DFT (r2SCAN) run on wurtzite GaN, Mo_Ga, in its lowest form at each charge (remark: not checked against measurements) finished: V_rel (q = +2, E_F = VBM) = 6.1 Å^3, relaxation volume at charge +2, Fermi level at the bottom of the conduction band = 17.5 Å^3, change in formation energy per unit tensile biaxial strain in the (001) plane for charge state +2 with the Fermi level at the valence band maximum = -199 meV/%, strain derivative of the defect formation energy for uniaxial stress along [100] (tensile strain positive), charge state +2, E_F at the VBM, minimum over defect orientations = -71 meV/%, upper limit over orientations of the formation energy vs. tensile strain slope, uniaxial stress along [100], charge +2, Fermi energy at the valence band edge = -58 meV/%
LAK on r²SCAN geometries run on amorphous multicomponent oxide with In, Ga and Zn cations in a mole ratio of 2:1:1, O atom (bonded to 1 Ga and 2 Zn; to 1 In, 1 Ga and 1 Zn without the defect; 2.39 Å from the defect) at an O vacancy (charge +2; the missing O was bonded to 2 In and 2 Zn; nearest metals Zn at 1.8 Å, Zn at 2.1 Å, In at 2.3 Å, In at 2.7 Å and Ga at 3.3 Å) (remark: such values missed their lab check; a learned potential made the glass; includes a lasting rearrangement of the glass) finished: oxygen-17 quadrupolar coupling C_Q = -3.94 MHz
optB88-vdW//rev-vdW-DF2 run on bond scission of adsorbed AlHCl that gives AlH* and Cl* on tungsten (110) (remark: the same calculation in rev-vdW-DF2 missed its lab check) finished: intrinsic activation energy of the surface step, from the adsorbed reactant = 0.52 eV
ωB97M-V//r²SCAN+rVV10 run on amorphous Si3N4 with 4.3 NH2 and 4.3 NH per nm², etch step (*N)3SiF + H2O(g) → (*N)2SiF(OH) + *NH (H2O breaking the Si-N back bond), at a site where one Si atom starts bonded to F at 1.59, N at 1.73, N at 1.76, N at 1.78 Å, 1.16 nm² cell (remark: r2SCAN+rVV10 missed its lab check on barriers; its edge-sharing tetrahedra may be unusually reactive; one patch of a glass that a learned potential made; one site of one small amorphous model; the surface is metastable, as it has a lower form) finished: activation energy from the adsorbed state = 1.13 eV, transition-state energy relative to the separated reactants = 0.53 eV, reverse reaction barrier = 2.14 eV
DFT (r2SCAN) run on F on O's site in amorphous In-Ga-Zn oxide (In:Ga:Zn = 1:3:6), at an O site originally bonded to Ga at 1.87 Å, Ga at 1.92 Å, Zn at 2.02 Å, In at 2.42 Å, Fermi level at the conduction band minimum, against ½F2 and ½O2 (remark: a learned potential made the glass; not checked against measurements; one site in one model; may include the glass's own relaxation; the ion has left its site, so it's more like an interstitial near a neutral vacancy) finished: E_form, charge state -1 = 0.89 eV
ωB97X-D3(BJ) run on gas-phase reaction CH3CH2SH + Si(OH)3(Si(OH)3) → SiH(OH)3 + Si(OH)3(SCH2CH3), second reactant: a molecular model of an oxygen vacancy, which is an Si-Si bond; surface modeled: silica finished: r(H–S) of the reacting bond in the first reactant = 1.34 Å, Mayer bond order in reactant 1 of the H–S bond involved in the reaction = 0.97, reactive silicon–silicon bond length in the second reactant = 2.32 Å, Si–Si Mayer BO (reacting bond of reactant 2) = 0.88, Hirshfeld stockholder charge on the Si atom where the second reactant reacts = 0.42 e
PBE0-D3(BJ)//ωB97X-D3(BJ) run on gas-phase dissociative electron attachment e⁻ + SnCl3(StBu) → SnCl3⁻ + StBu (remark: not checked against measurements) finished: E_th (thermochemical, 0 K) = -1.20 eV
RPBE run on molybdenite (MoS2) (space group P63/mmc), C_S–H_i, 2H polytype, at the measured lattice, charge -1, C3v symmetry, local vibrational mode: the highest of 5, mainly a stretch of C-H finished: harmonic wavenumber = 3070 cm^-1
r²SCAN-D4//ωB97X-D3(BJ) run on gaseous FeI2(CO)3, name: tricarbonyldiiodoiron (remark: a ground state's spin is unsure) finished: ΔE(triplet → singlet) excluding zero-point energy = -0.29 eV, electronic energy of the S = 2 state relative to the S = 1 state = 0.75 eV
r²SCAN-D4//ωB97X-D3(BJ) run on electron-attachment-induced cleavage of vapor-phase AsClBr2 into neutral AsBr2 and the atomic chlorine anion (remark: not checked against measurements) finished: E_th (thermochemical, 0 K) = -0.46 eV
B2GP-PLYP-D3(BJ)//ωB97X-D3(BJ) run on the gas-phase dissociative electron attachment e⁻ + CF3CH2CF3 → CF3CH2⁻ + CF3, parent molecule: 1,1,1,3,3,3-hexafluoropropane (remark: not checked against measurements) finished: E_th (thermochemical, 0 K) = 2.68 eV
DFT (r2SCAN) run on Ru (space group P63/mmc), Co solute atom at an Ru lattice site near the I1 SF on (0001) finished: magnetic moment of the cobalt atom on the lattice site closest to the fault = 1.71 μ_B, magnetic moment of Co far from the fault = 1.57 μ_B
DFT (r2SCAN) run on amorphous multicomponent oxide with In, Ga and Zn cations in a mole ratio of 1:1:4, O atom (bonded to 1 In, 1 Ga and 1 Zn at 1.82 to 2.19 Å), defect-free, quenched sample 2 (remark: such values missed their lab check; a learned potential made the glass; the sign means little, as η is near 1) finished: oxygen-17 quadrupolar coupling C_Q = -4.77 MHz, quadrupolar asymmetry parameter η_Q = 0.97
r²SCAN + T-matrix and Boltzmann transport run on zinc-blende BP (space group F-43m), C on B's site, charge +1, no free-carrier scattering, 1e20 defects/cm³ (remark: this method missed its lab check on dopants that give free carriers) finished: mean phonon relaxation rate due to defect scattering at 1.5 THz = 0.0010 ns⁻¹, mean phonon relaxation rate due to defect scattering at 2 THz = 0.0035 ns⁻¹, mean phonon relaxation rate due to defect scattering at 3 THz = 0.020 ns⁻¹, mean phonon relaxation rate due to defect scattering at 4 THz = 0.078 ns⁻¹, mean phonon relaxation rate due to defect scattering at 6 THz = 0.64 ns⁻¹, mean phonon relaxation rate due to defect scattering at 8 THz = 3.9 ns⁻¹
r²SCAN+rVV10 run on non-crystalline GeO2, reaction Ge-O + H2 → Ge-H + H-O of one molecule with one Ge-O bond, at one 1.77 Å bond picked for a low transition state, with the attacked Ge bonded to 4 O, and the leaving O to 2 Ge at an angle of 116° to the bond, at the transition state (remark: a learned potential made the glass; reducing the cations instead may be far more favourable) finished: partial charge of the attacked germanium from Bader analysis = 2.39 e, Bader charge q(O) of the leaving atom = -1.21 e, net atomic charge of the molecule's attacking H from Bader analysis = -0.32 e, net atomic charge of the transferred H from Bader analysis = 0.44 e
r²SCAN+rVV10 run on OH-terminated amorphous HfO2 (6.7 OH nm⁻²), tetrakis(dimethylamido)molybdenum adsorbed, 1.19 nm² cell (remark: a structure isn't fully relaxed; one patch of a glass that a learned potential made) finished: minimum N(molecule)–Hf(surface) distance = 2.36 Å, minimum Mo(molecule)–O(surface) distance = 2.24 Å, minimum N(molecule)–H(surface) distance = 1.73 Å, largest Mo-N bond stretch on adsorption = 14 %, Bader charge of the adsorbate = 0.05 e
r²SCAN-D4//ωB97X-D3(BJ) run on electron-attachment-induced cleavage of vapor-phase Ga(SiCl3)Cl2 into neutral Ga(SiCl3)Cl and the atomic chlorine anion (remark: not checked against measurements) finished: E_th (thermochemical, 0 K) = 0.58 eV
DFT (r2SCAN) run on substitutional Ti on the Sc site at the Σ5 (210)[001] symmetric tilt grain boundary in L1₂-ordered Al3Sc, substituting on the most open Sc site, one solute atom per 1.12 nm² (remark: not checked against measurements) finished: segregation energy relative to a substitutional site in bulk Al3Sc (negative = favorable segregation) = 0.62 eV
RPBE run on Si at the Σ3 (112)[1-10] symmetric tilt grain boundary (coherent twin) in bcc Mo, 1.37 solute atoms per nm² (remark: the same calculation in r2SCAN missed its lab check) finished: minimum segregation energy over all sites, relative to the most stable bulk Mo site (negative if bound) = -0.18 eV
r²SCAN-D4/SMD//B3LYP-D4 run on neutral aqueous hydrolysis of Ge(SiH3)2(OH)–SiH3 (a cluster mimicking SiGe) at the Ge–Si bond, 3 further explicit waters, in pure water, direct path with no adduct (remark: this method missed its lab check; ωB97M-V's barriers for Ge and SiGe are far above those from measured etch rates) finished: Gibbs energy of activation at 25 °C taken as the largest increase from the reactants or any preceding minimum = 158.4 kJ/mol, lg(k/s⁻¹) per bond from Eyring theory in pure H2O at 25 °C = -15.0
optB88-vdW//rev-vdW-DF2 run on the reaction Mo(NH2)Cl5* → Mo(HCl)(NH)Cl4* on Mo/N-terminated β-Mo2N(001) (remark: this method puts whole depositions too far uphill) finished: reaction energy at infinite separation of the adsorbed species = 0.59 eV
r²SCAN+rVV10 run on SiMe3Cl adsorbed on Si(100)-(2×1), with one H on each dimer atom, coverage 0.85 per nm², intact finished: d_min(H_ads···H_surf), nonbonded = 2.35 Å
DD-PBE0 on HSE06 geometries run on zinc-blende InP (space group F-43m), interstitial P, charge +2, spin 1/2, about C3v symmetry, nucleus: P with 3 P at 2.34 Å and 3 In at 2.91 Å, part of the defect and with the most spin (remark: this charge is never the stable one; the isotropic part lacks core polarization) finished: ³¹P Fermi contact hyperfine constant = 414 MHz, ³¹P anisotropic hyperfine coupling constant b (A∥ = a + 2b) = 174 MHz
r²SCAN+rVV10//rev-vdW-DF2 run on SiH2I* → SiHI* + H* on the Si-terminated C54-TiSi2(111) surface (remark: the same calculation in rev-vdW-DF2 missed its lab check) finished: intrinsic activation energy of the surface step, from the adsorbed reactant = 0.31 eV
CCSD(T)//ωB97X-D3(BJ) run on gaseous YHCl2, name: dichlorohydridoyttrium (remark: not checked against measurements) finished: vertical ionisation energy (VIE) = 10.18 eV, IE_ad = 9.49 eV, EA_v = 1.12 eV, AEA = 1.32 eV, vertical detachment energy (VDE) of the anion = 1.47 eV
DFT (r2SCAN) run on amorphous In-Zn oxide (In:Zn = 1:1), In atom (bonded to 5 O; 2.82 Å from the defect) at interstitial H (charge -1; as a hydroxyl; nearest metals Zn at 2.3 Å, In at 2.5 Å, In at 2.6 Å, In at 2.8 Å and In at 2.8 Å) (remark: not checked against measurements; a learned potential made the glass; metals trap two of the electrons, and in HSE06 such forms are almost never as stable as charge +1; includes a lasting rearrangement of the glass; without the cell's charged background, about 0.2 eV higher per unit of positive charge; with the core hole its sign may differ) finished: In 1s binding energy shift in the initial-state approximation, relative to the In mean in the pristine film = 0.33 eV, initial-state contribution to the In 1s binding energy shift, referenced to the same atom with no defect present = -0.33 eV
ωB97M-V//ωB97X-D3(BJ) run on the gas-phase dissociation InCl(NMe2)2 → InCl(NMe2) + NMe2 (remark: not checked against measurements) finished: bond dissociation energy (BDE) at 0 K = 2.21 eV
DFT (PBEsol) run on anatase (TiO2), interstitial Ge diffusion, path: the lowest for long-range travel, charge +4 (remark: not checked against measurements) finished: lowest principal value of the elastic dipole difference, saddle point minus orientation-averaged ground state (positive = expansive) = -3.8 eV, intermediate principal value of the saddle-point elastic dipole tensor relative to the orientation-averaged ground state (positive = expansive) = -1.4 eV, largest principal value of the saddle-point elastic dipole tensor relative to the orientationally averaged ground-state dipole tensor (positive for lattice expansion) = 2.8 eV
rev-vdW-DF2 run on the reaction C2H4* → 2 CH2* on Si-terminated CoSi2(111) (remark: not checked against measurements) finished: reaction energy at infinite separation of the adsorbed species = -0.01 eV
transition-state theory on rev-vdW-DF2//r²SCAN+rVV10 run on OH-terminated amorphous Al2O3 (7.2 OH nm⁻²), reaction C6H5O* + H* → phenol at a full inhibitor layer of phenol (bound by phenol + OH* → C6H5O* + H2O; 3.6 per nm²), 1.11 nm² cell (remark: r2SCAN+rVV10 missed its lab check on layers' densities and losses; one patch of a glass that a learned potential made; the slab has a lower form) finished: Arrhenius activation energy in the forward direction at 250 °C = 0.41 eV, log10 of the forward rate coefficient in s⁻¹ at 250 °C = 8.6, base-10 logarithm of the reverse rate coefficient in s⁻¹ at 250 °C = 10.7, Arrhenius activation energy for desorption of the gaseous product at 250 °C = 0.65 eV, log10 of the first-order rate constant for desorption of the gaseous product in s⁻¹ at 250 °C = 11.3
transition-state theory on r²SCAN+rVV10 (no better than guessing on published processes) run on hydrogen-terminated silicon (100) (2×1, one hydrogen per dimer atom) compared to amorphous SiO2 with 4.1 OH groups per square nanometer, initial uptake of (benzene)(1,3-cyclohexadiene)ruthenium with no inhibitor, precursor at 10 Pa (remark: this method missed its lab check on sticking probabilities; first steps on ideal surfaces, not a film's selectivity; one patch of a glass that a learned potential made; the limits are for a further step that takes 1 s or no time; the slab has a lower form; this approach missed its lab check on selectivity; uptake on H-terminated Si may be too low; uptake on SiO2 may be too low) finished: lower limit of log₁₀[r_uptake(H-terminated Si)/r_uptake(SiO2)] at 150 °C = -12.6, lower limit of log₁₀[r_uptake(H-terminated Si)/r_uptake(SiO2)] at 250 °C = -12.6, lower limit of log₁₀[r_uptake(H-terminated Si)/r_uptake(SiO2)] at 350 °C = -10.6, log10 uptake rate ratio (H-terminated Si/SiO2, 150 °C, upper bound) = -5.0, log10 uptake rate ratio (H-terminated Si/SiO2, 250 °C, upper bound) = -1.3, log10 uptake rate ratio (H-terminated Si/SiO2, 350 °C, upper bound) = 1.3
r²SCAN ΔSCF on r²SCAN+rVV10 geometries run on dried a-SiO2 with strained, exposed Si atoms and 1.4 free OH groups per nm², C atom (bonded to 3 H and C) of intact adsorbed acetic acid, coverage 0.69 per nm² (remark: not checked against measurements; one small patch, and a learned potential made the glass; the surface is metastable, as it has a lower form; at best metastable, as a reacted form is lower) finished: C 1s core-level shift (CLS) from the line of C with bonds to 3 H and to C in gas-phase AcOH = 0.82 eV, C 1s BE shift due to initial-state effects (ref. C bound to 3 H and C in AcOH vapour) = 1.52 eV, C 1s final-state shift vs. C with 3 H and one C as nearest neighbors in AcOH vapor = -0.70 eV